Calculated properties

[r2SCAN+rVV10] silver (100) surface, bare before adsorption, with 0.8 × 10¹⁴ O atoms/cm² adsorbed, 1.33 nm² surface cell (remark: from a provisional projection): mean O-Ag ICOHP (added O bonded to 4 Ag) = -1.33 eV, mean O-Ag bond order ICOBI (added O bonded to 4 Ag) = 0.21